According to r2SCAN+rVV10, C₆H₁₆Cl₄MnN₂ in P2₁/m, #11 has a N-site Vzz of -1.51 ×10²¹ V/m², a N quadrupolar asymmetry parameter ηQ of 0.09, a N NQCC (absolute value) of 0.748 MHz, a frequency of the uppermost N NQR line of 0.579 MHz, a Mn-site Vzz of -2.39 ×10²¹ V/m² and a Mn quadrupolar asymmetry parameter ηQ of 0.75. According to r2SCAN+U, CrSnGeO6 in P42nm has a Ge-site Vzz of 2.11 ×10²¹ V/m², a Ge quadrupolar asymmetry parameter ηQ of 0.35, a Ge NQCC (absolute value) of 10.0 MHz and a frequency of the uppermost Ge NQR line of 1.65 MHz.